Calculated properties

compound & case & method & remark & result \\
\hline
OH-terminated α-cristobalite SiO$_{2}$(101), 4.9 single SiOH/nm² & reaction O-H* + SiMe3Cl → O-SiMe3* + HCl (first ligand exchange), slab model with a 1.63 nm² lateral cell & transition-state theory on ωB97M-V//r²SCAN+rVV10 with a CCSD(T) cluster correction & r2SCAN+rVV10 missed its lab check on barriers & common logarithm of the rate constant in s⁻¹ for the adsorbed reactant to cross the barrier at 300 °C 1.7; common logarithm of the rate constant in s⁻¹ for the adsorbed reactant to cross the barrier at 400 °C 3.2 \\
sphalerite-structure AlN:(Mg,Si) with 4.17 at.% Mg and 4.17 at.% Si relative to all cations & 0 GPa, Al$_{44}$Mg$_{2}$Si$_{2}$N$_{48}$ quasirandom supercell, single configuration & r²SCAN+rVV10 & - & effective coordination number of Al 4.0; d$_{mean}$(Al), bond length 1.890 Å; effective coordination number of Si 4.0; d$_{mean}$(Si), bond length 1.774 Å; effective coordination number of Mg 4.0; d$_{mean}$(Mg), bond length 2.022 Å \\
gas-phase dissociative ionization e⁻ + SiMe3(SMe) → SiMe2(SMe) + CH3⁺ + 2 e⁻ & - & B2GP-PLYP-D3(BJ)//ωB97X-D3(BJ) & not checked against measurements & thermodynamic threshold energy at 0 K 13.54 eV \\
gas-phase ion-pair formation e⁻ + SeMe(SMe) → SeMe⁺ + SMe⁻ + e⁻ & - & PBE0-D3(BJ)//ωB97X-D3(BJ) & not checked against measurements & thermodynamic threshold energy at 0 K 9.51 eV \\
fragmentation pathway [SiClBr$_{2}$]⁺ → SiBr$_{2}$ + [Cl]⁺ (gas phase) & - & ωB97M-V//ωB97X-D3(BJ) & not checked against measurements & energy of dissociation at 0 K 8.14 eV \\
the gas-phase protolysis WCl5 + HI → WCl4I + HCl & - & transition-state theory with Eckart tunneling on r²SCAN-D4//ωB97X-D3(BJ) & the same calculation in ωB97M-V missed its lab check on rates; strong spin-orbit coupling is left out & log10 k$_{HPL}$ at 100 °C (k in cm³/molecule/s) -14.5; log10 k$_{HPL}$ at 200 °C (k in cm³/molecule/s) -14.2; log10 k$_{HPL}$ at 300 °C (k in cm³/molecule/s) -14.0; log10 k$_{HPL}$ at 400 °C (k in cm³/molecule/s) -13.8 \\
clean Mo(110) surface & reaction [C5H4N]* + Mo(CO)6 → [C5H4N]Mo(CO)5* + CO at a full inhibitor layer of pyridine (bound by pyridine → C5H4N* + ½ H2; 4.6 per nm²), A = 1.54 nm², P = 10 Pa & transition-state theory on rev-vdW-DF2//r²SCAN+rVV10 & not checked against measurements; with estimated vibrations & −k$_{B}$ d ln k$_{des}$/d(1/T) of the gaseous product at 250 °C 0.71 eV; log10 k in s⁻¹ for the product desorption step at 250 °C 12.2 \\
gas-phase oxidative addition Rh(acac)(cod) + NH3 → RhH(acac)(NH2)(cod) & acac: acetylacetonate, cod: 1,5-cyclooctadiene & ωB97M-V//ωB97X-D3(BJ) & - & Eckart tunneling coefficient of the highest-lying transition state at 100 °C 2.1; Eckart tunneling coefficient of the highest-lying transition state at 200 °C 1.6; Eckart tunneling coefficient of the highest-lying transition state at 300 °C 1.3; Eckart tunneling coefficient of the highest-lying transition state at 400 °C 1.2 \\